Calculations on near-interfacial O_i defect in an a-Al<sub>2</sub>O<sub>3</sub>/a-InGaZnO<sub>4</sub> stack (interface 2, 0.5 Å into a-InGaZnO<sub>4</sub>, charge +2: bonded to 1 O + 1 Zn, charge -2: bonded to 1 Al + 2 In + 1 Zn) with HSE06 (remark: one site in one model; its depth differs with its charge; this method missed its lab check) yield an isotropic O-17 hyperfine coupling constant of the atom with the largest spin density, charge state -1 of -41.1 MHz.
Calculations on a chlorine–oxygen defect pair (Cl<sub>S</sub>–O<sub>S</sub>) in molybdenite (MoS<sub>2</sub>) [P6<sub>3</sub>/mmc] (2H polytype, at the measured lattice, charge 0, Cs symmetry, atom: the defect's O, with 3 Mo as neighbours) with r2SCAN yield an on-site force constant along the stiffest axis (all other atoms fixed) of 14.3 eV/Å², a self-force constant along the middle principal axis with the rest of the lattice frozen of 13.4 eV/Å² and a minimum principal value of the onsite force-constant tensor Φ<sub>ii</sub> (all other atoms clamped) of 13.3 eV/Å².
With RPBE on r²SCAN geometries, we obtain for vacancy-mediated zinc diffusion in Mo<sub>2</sub>C [Pbcn] (substituting for Mo, with an Mo vacancy partner, cell setting a < c < b) (remark: not checked against measurements) a binding energy of the solute–vacancy pair (positive values mean binding) of 0.21 eV.
With HSE06, we obtain for HfO<sub>2</sub> in the tetragonal P42/nmc phase with 1.56% anion-site C substitution and compensating vacancies on 1.56% of the O sites (Hf<sub>32</sub>CO<sub>62</sub> supercell, zero stress) (remark: not checked against measurements; the tetragonal cell is distorted, and is tetragonal only on average) a shortest lattice parameter of the pseudocubic cell of 5.082 Å, a middle pseudocubic lattice parameter of 5.084 Å and a longest pseudocubic lattice constant of 5.183 Å.